Simulation summary

Q: What does r2SCAN-L give for rhombohedral TaCoSi (space group R-3m, no. 166)?
A: The theoretical bandgap is 0.21 eV.

Task: estimate the DFT (r2SCAN) result for rhombohedral Mg3CdSnO6 (space group R3m, no. 160).
Answer: formation energy per atom -2.01 eV atom⁻¹

Q: What does SevenNet-l3i5 (machine-learned potential) give for hexagonal Sc3Rh2Ag3 (space group P-62m, no. 189)?
A: The bulk modulus is 100 GPa.

Task: estimate the HSE12s result for monoclinic W2MoCo2Ni7 (space group C2/m, no. 12).
Answer: theoretical bandgap 0.00 eV